When Tc on Mg's site in MgO [Fm-3m] (charge 0, spin 1/2, about D4h symmetry, nucleus: Mg with 6 O at 2.09 to 2.12 Å, 2.99 Å from the atom with the most spin, mean of 4 alike) is calculated with HSE, the ²⁵Mg NQCC is 0.89 MHz and the local spin population from Voronoi analysis is 0.003 electrons.